Simulation summary

Task: estimate the DFT-r2SCAN result for Ba7MgIr8F48 (P1).
Answer: ΔH$_{f}$ -2.67 eV/atom

Q: What does DFT-r2SCAN give for the Zr-Be compound ZrBe$_{2}$ (P6/mmm)?
A: The ΔH$_{f}$ is -0.19 eV/atom.